DFT results

Within r2SCAN+U, monoclinic Ag₅Ni₂F₁₂ [#12] is found to have a stiffness coefficient c46 of 1.7 GPa. orthorhombic Co₄Ir₅ [#71] was studied in r2SCAN, where its stiffness coefficient c44 equals 181 GPa, its stiffness coefficient c55 equals 206 GPa and its stiffness coefficient c66 equals 105 GPa. Within r2SCAN, monoclinic Cu₃S₂F₂ [#14] is found to have a stiffness coefficient c11 of 45.1 GPa, a stiffness coefficient c12 of 37.3 GPa, a stiffness coefficient c13 of 49.6 GPa, a stiffness coefficient c22 of 99.1 GPa, a stiffness coefficient c23 of 62.4 GPa and a stiffness coefficient c33 of 197 GPa. SrLaC4 [C2/m] was studied in r2SCAN, where its stiffness coefficient c11 equals 169 GPa, its stiffness coefficient c12 equals 27.7 GPa, its stiffness coefficient c13 equals 75.3 GPa, its stiffness coefficient c22 equals 123 GPa, its stiffness coefficient c23 equals 39.3 GPa and its stiffness coefficient c33 equals 99.5 GPa. Within r2SCAN+U, rhombohedral ScVO₃ [#148] is found to have a stiffness coefficient c15 of 9.7 GPa. La4Sn5Si2 [P2/m] was studied in r2SCAN, where its stiffness coefficient c44 equals 46.5 GPa, its stiffness coefficient c55 equals 27.1 GPa, its stiffness coefficient c66 equals 45.9 GPa, its stiffness coefficient c15 equals 1.7 GPa, its stiffness coefficient c25 equals 1.9 GPa and its stiffness coefficient c35 equals 5.1 GPa. orthorhombic LaOs₂B₂ [#70] was studied in r2SCAN, where its stiffness coefficient c44 equals 46.5 GPa, its stiffness coefficient c55 equals 73.1 GPa and its stiffness coefficient c66 equals 84.4 GPa. triclinic Ge₇Si₉ [#1] was studied in r2SCAN, where its stiffness coefficient c11 equals 179 GPa, its stiffness coefficient c12 equals 34.9 GPa, its stiffness coefficient c13 equals 44.4 GPa, its stiffness coefficient c22 equals 188 GPa, its stiffness coefficient c23 equals 34.9 GPa and its stiffness coefficient c33 equals 179 GPa. hexagonal TiFeP [#189] was studied in r2SCAN, where its stiffness coefficient c11 equals 333 GPa, its stiffness coefficient c12 equals 98.5 GPa, its stiffness coefficient c13 equals 128 GPa, its stiffness coefficient c33 equals 292 GPa and its stiffness coefficient c44 equals 146 GPa. Within r2SCAN, rhombohedral La₄AgZn₂Al [#166] is found to have a stiffness coefficient c11 of 90.2 GPa, a stiffness coefficient c12 of 33.9 GPa, a stiffness coefficient c13 of 27.0 GPa, a stiffness coefficient c33 of 97.3 GPa, a stiffness coefficient c44 of 20.7 GPa and a stiffness coefficient c14 of -9.5 GPa. Within r2SCAN, Li2RuO3 [C2/m] is found to have a stiffness coefficient c44 of 65.3 GPa, a stiffness coefficient c55 of 55.9 GPa, a stiffness coefficient c66 of 100 GPa, a stiffness coefficient c15 of 23.4 GPa, a stiffness coefficient c25 of -3.8 GPa and a stiffness coefficient c35 of 16.1 GPa. Within r2SCAN+rVV10, orthorhombic Y₂Se₂S [#71] is found to have a stiffness coefficient c11 of 123 GPa, a stiffness coefficient c12 of 19.8 GPa, a stiffness coefficient c13 of 23.3 GPa, a stiffness coefficient c22 of 158 GPa, a stiffness coefficient c23 of 27.4 GPa and a stiffness coefficient c33 of 63.0 GPa. monoclinic Tl₂Hg₃Te₄ [#15] was studied in r2SCAN+rVV10, where its stiffness coefficient c11 equals 35.3 GPa, its stiffness coefficient c12 equals 23.9 GPa, its stiffness coefficient c13 equals 13.1 GPa, its stiffness coefficient c22 equals 51.1 GPa, its stiffness coefficient c23 equals 22.6 GPa and its stiffness coefficient c33 equals 31.8 GPa. Within r2SCAN+rVV10, monoclinic Zr₂NbTe₆ [#12] is found to have a stiffness coefficient c44 of 19.9 GPa, a stiffness coefficient c55 of 22.4 GPa, a stiffness coefficient c66 of 15.1 GPa, a stiffness coefficient c15 of 4.5 GPa, a stiffness coefficient c25 of 4.1 GPa and a stiffness coefficient c35 of 12.5 GPa. Within r2SCAN, La6WO12 [R-3] is found to have a stiffness coefficient c15 of -1.6 GPa. Within r2SCAN+rVV10, monoclinic Au₂SbF₈ [#12] is found to have a stiffness coefficient c44 of 10.5 GPa, a stiffness coefficient c55 of 36.1 GPa, a stiffness coefficient c66 of -0.1 GPa, a stiffness coefficient c15 of 18.9 GPa, a stiffness coefficient c25 of -1.0 GPa and a stiffness coefficient c35 of 10.6 GPa. Ca3Pd2Zn4 [C2/m] was studied in r2SCAN, where its stiffness coefficient c11 equals 72.4 GPa, its stiffness coefficient c12 equals 52.1 GPa, its stiffness coefficient c13 equals 33.0 GPa, its stiffness coefficient c22 equals 88.6 GPa, its stiffness coefficient c23 equals 54.9 GPa and its stiffness coefficient c33 equals 67.6 GPa. cubic Zr₇Te [#225] was studied in r2SCAN, where its stiffness coefficient c11 equals 119 GPa, its stiffness coefficient c12 equals 84.3 GPa and its stiffness coefficient c44 equals 57.5 GPa. triclinic CuTeSe₃ [#2] was studied in r2SCAN+rVV10, where its stiffness coefficient c24 equals 10.0 GPa, its stiffness coefficient c25 equals -3.7 GPa, its stiffness coefficient c26 equals -6.6 GPa, its stiffness coefficient c34 equals -1.0 GPa, its stiffness coefficient c35 equals 1.7 GPa and its stiffness coefficient c36 equals -2.5 GPa. Within r2SCAN, monoclinic Sc₂FeGeSi [#12] is found to have a stiffness coefficient c44 of 69.1 GPa, a stiffness coefficient c55 of 69.5 GPa, a stiffness coefficient c66 of 86.0 GPa, a stiffness coefficient c15 of -3.9 GPa, a stiffness coefficient c25 of 1.4 GPa and a stiffness coefficient c35 of 9.0 GPa. Within r2SCAN, orthorhombic Ba₃CuAu₃ [#44] is found to have a stiffness coefficient c44 of 16.7 GPa, a stiffness coefficient c55 of 14.1 GPa and a stiffness coefficient c66 of 21.1 GPa. Within r2SCAN, orthorhombic Zr₂NiAu [#38] is found to have a stiffness coefficient c44 of 4.9 GPa, a stiffness coefficient c55 of 76.0 GPa and a stiffness coefficient c66 of 66.4 GPa. Within r2SCAN, hexagonal SrPd₂Zn₃ [#191] is found to have a stiffness coefficient c11 of 123 GPa, a stiffness coefficient c12 of 52.0 GPa, a stiffness coefficient c13 of 75.6 GPa, a stiffness coefficient c33 of 169 GPa and a stiffness coefficient c44 of 39.0 GPa. Within r2SCAN+rVV10, monoclinic BaAs₂Se₄ [#9] is found to have a stiffness coefficient c46 of 4.3 GPa.